First-principles data

Compound & Symmetry & Case & experiment & Theory & Remark & Result \\
\hline
LiNbO3-type MgSnO$_3$(11-20) slab & - & t$_{film}$ = 7.9 Å & MgSnO3 (phase not stated): optical gap 3.38 eV (film, direct allowed, spray-deposited from 1:1 Mg:Sn solution, annealed at 500 C, Tauc plot) & PBEsol & - & calculated band gap 1.2 eV \\
La$_2$Ir$_3$Ga & R-3m, no. 166 & platinum incorporated on the iridium sublattice (Pt$_\text{Ir}$), 1 out of 12 & - & HSE06 & - & density of states within about 0.4 eV of the Fermi level 0.392 states/eV per atom \\
GeSi13 & Cm & P substituting for Si (site 8 of 13), 7.69% P & - & r2SCAN & - & lattice constant a 16.66 Å; lattice constant b 3.856 Å; lattice constant c 9.370 Å; mean distance from the doped site to its 4 nearest neighbours 2.319 Å; change in volume per atom -1.797 % \\
YAgAl & P-62m, no. 189 & - & - & PBEsol & - & formation energy -0.5 eV/atom \\
Zr$_5$Te$_4$ & I4/m, no. 87 & manganese incorporated on the zirconium sublattice (Mn$_\text{Zr}$) (12-fold site), 1 out of 15 & - & PBEsol & - & substitution energy 1.6 eV \\
Au$_3$CuIn$_2$Sn$_6$(10-10) slab & P-3m1, no. 164 & t$_{film}$ = 3.8 Å & - & r²SCAN+D3(BJ) & - & calculated band gap 0.0 eV \\
Pd8In2Bi & Cmmm & Zn substituting for In, 1 in 6 & - & PBEsol & - & substitution energy 0.7 eV \\
TiPtTe4 & P-3m1 & Sb substituting for Pt, 1 in 4 & - & r2SCAN & - & density of states within about 0.4 eV of the Fermi level 0.463 states/eV per atom \\
Zr6AlAs2 & - & (10-10) film, about 13 Å thick (on the ordered crystal's own axes), with Hf for the outermost Zr & - & PBEsol & - & calculated band gap 0.0 eV \\
ScIrAl$_2$(0 0 1) slab & Cmcm, no. 63 & t$_{film}$ = 14.0 Å & - & LDA & doubtful: it includes the strain energy of another functional's geometry & surface energy 1.8 J/m2 \\
Nb$_3$Al$_2$C & P4$_1$32, no. 213 & cobalt incorporated on the niobium sublattice (Co$_\text{Nb}$), 1 out of 12 & - & PBEsol & - & substitution energy 1.6 eV \\
In$_5$P$_4$Sb(0 1 0) slab & Cm, no. 8 & t$_{film}$ = 8.5 Å & - & SevenNet-0 (machine-learned potential) & - & surface energy 0.4 J/m2 \\
VW$_3$CN$_3$ & P3m1, no. 156 & neutral nitrogen self-interstitial (N$_\text{i}$), vs. pure elements, 32 atoms/cell & - & HSE06 & doubtful: it includes the strain energy of another functional's geometry & formation energy 3.0 eV \\
Ti8Ru6CuAg & Fmm2 & - & - & r2SCAN & - & formation energy -0.6 eV/atom \\
Fe4CoPd2Ni & P4/mmm & - & - & PBEsol & - & lattice constant a 5.146 Å; lattice constant c 3.629 Å; density 9.570 g/cm³; mean distance to the nearest neighbour 2.558 Å; mean distance from Ni to its 12 nearest neighbours 2.579 Å \\
HfMo2O8 & P-3m1 & - & - & rev-vdW-DF2 & - & calculated smallest direct gap 3.327 eV \\
LiAgPbMnCl6 & R3 & - & - & BEEF-vdW & - & hole mass (harmonic mean over directions) 1.309 m_e; largest spin moment on one atom 4.492 μB \\
TiV$_2$Mo(1 1 0) slab & F-43m, no. 216 & t$_{film}$ = 4.3 Å & - & PET-OMat-S (machine-learned potential) & - & surface energy 2.1 J/m2 \\
Ta$_2$AuAl & - & slab cut parallel to the (110) plane, approximately 8 Å thick & - & r2SCAN & - & density of states within about 0.2 eV of the Fermi level 0.703 states/eV per atom \\
Rb$_2$VF$_2$Cl$_4$(1 1 0) slab & C2/m, no. 12 & t$_{film}$ = 5.6 Å & - & PBEsol & - & surface energy 0.1 J/m2 \\
PtNiZn$_3$ & C2/c, no. 15 & - & - & PBEsol & - & formation energy -0.4 eV/atom \\
K$_2$NaNbSe$_4$(1 0 0) slab & I-42m, no. 121 & t$_{film}$ = 8.0 Å & - & HISS & doubtful: the cells may differ in a second way, such as a distortion that only some of them made, so their differences needn't come from the stated change & calculated smallest direct gap 2.954 eV \\
Sc$_2$NiAs(0 1 0) slab & Amm2, no. 38 & t$_{film}$ = 5.5 Å & - & r2SCAN & - & surface energy 1.7 J/m2 \\
PdNi5Se8 & I-4m2 & neutral Se interstitial, 28-atom cell, from the pure elements & - & HSE06 & doubtful: it includes the strain energy of another functional's geometry & formation energy 1.8 eV \\
chalcopyrite CdGeP$_2$ & - & bismuth incorporated on the phosphorus sublattice (Bi$_\text{P}$), 1 out of 16 & - & HSE06 & doubtful: it includes the strain energy of another functional's geometry & substitution energy 1.2 eV \\
TaNbMo$_2$ & Pmmm, no. 47 & neutral tantalum on the molybdenum site (Ta$_\text{Mo}$) (next to 4 Mo and 4 Nb), calculated in a cell of 32 atoms & - & PBEsol & - & density of states within about 0.4 eV of the Fermi level 0.733 states/eV per atom \\
IrNi5 & C2/m & (110) surface, 12.8 Å film & - & PBEsol & - & surface energy 2.6 J/m2 \\
Pt$_2$PdGe$_4$(11-20) slab & R-3m, no. 166 & t$_{film}$ = 6.0 Å & - & PET-MAD-S 1.6 (machine-learned potential) & - & surface energy 1.0 J/m2 \\
CsHg$_2$GaTe$_4$(0 0 1) slab & I222, no. 23 & t$_{film}$ = 4.7 Å & - & PBEsol & - & surface energy 0.1 J/m2 \\
MnPt$_4$Co$_3$Ni & Imm2, no. 44 & - & - & SevenNet-0 (machine-learned potential) & - & formation energy -0.1 eV/atom \\
SbP5 & Cm & neutral P vacancy (site 4 of 5), 60-atom cell, Sb-rich & - & r²SCAN+D3(BJ) & - & formation energy 1.5 eV \\
Ba6Sr8Ni & R-3 & (0001) surface, 13.9 Å film & - & HSE06 & - & calculated band gap 0.0 eV \\